Calculations on the gas-phase reaction Ru(cyclo[CHCHCHCHN])(EtCp) + SiH(NH2)3 → RuH(EtCp) + Si(NH2)3(cyclo[NCHCHCHCH]) (second reactant: a molecular model of a hydride on nitride; surface modeled: silicon nitride) with PW6B95-D3(BJ)//ωB97X-D3(BJ) (remark: not checked against measurements) yield a molar reaction enthalpy ΔrH at T = 298 K of 195.6 kJ mol⁻¹.
Calculations on the etch step (*O)2SiF2 + HF(g) + HF(g) → (*O)SiF3 + *OH + HF(g) (HF breaking the Si-O back bond, with a second HF as the proton's relay; once the site has reacted with 1 HF) on amorphous SiO2 surface with an OH density of 4.1 nm⁻² (four-coordinate silicon site, initial bond distances 1.57 and 1.57 Å to fluorine, 1.61 and 1.61 Å to oxygen, 1.45 nm² cell) with transition-state theory on HSE06-D3(BJ)//r²SCAN+rVV10 (remark: r2SCAN+rVV10 missed its lab check on barriers; one patch of a glass that a learned potential made; one site of one small amorphous model; the surface is metastable, as it has a lower form) yield a common logarithm of the elementary-step rate constant in s⁻¹ at 25 °C, referenced to the adsorbed state of -10.9, a common logarithm of the elementary-step rate constant in s⁻¹ at 250 °C, referenced to the adsorbed state of -1.3 and a common logarithm of the elementary-step rate constant in s⁻¹ at 600 °C, referenced to the adsorbed state of 3.8.
With RPBE, we obtain for the Ni-rich antiphase boundary on (1 0 0) with displacement vector 1/2[1 -1 1] in CsCl-type NiAl (remark: not checked against measurements) a γ_APB, Δμ_Al = 0 relative to elemental Al of 2.299 J m-2.
With transition-state theory on rev-vdW-DF2//r²SCAN+rVV10, we obtain for Mo(C6H6)2 adsorbed on a full inhibitor layer of (dimethylamino)trimethylsilane (bound by SiMe3(NMe2) → SiC5H14N* + ½ H2; 2.0 per nm²), less one molecule per cell, on clean Mo(110) surface (cell footprint 1.54 nm², gas pressure set to 10 Pa) (remark: not checked against measurements; a structure isn't fully relaxed; with estimated vibrations) a log10(equilibrium coverage) of the molecularly adsorbed species at 250 °C, as a fraction of sites and with reactions neglected of 0.0.